DFT results

| crystal | symmetry | functional | result |
|---|---|---|---|
| rhombohedral CoPdGe4 | R-3m, rhombohedral | r²SCAN | NN Co–Ge separation 2.40 angstrom; NN Pd–Ge separation 2.58 angstrom |
| monoclinic Sr2GaMoO6 | P21/c, monoclinic | r²SCAN+U | NN Mo–O separation 1.91 angstrom; NN Ga–O separation 1.94 angstrom; NN Sr–O separation 2.56 angstrom |
| tetragonal KPuSnCl6 | P42nm, tetragonal | r²SCAN+U | NN Pu–Cl separation 2.73 angstrom; NN Sn–Cl separation 2.83 angstrom; NN K–Cl separation 3.03 angstrom |
| monoclinic difluorobenzene (C6H4F2) | P21/c, monoclinic | r²SCAN+rVV10 | NN C–H separation 1.08 angstrom; NN C–F separation 1.35 angstrom |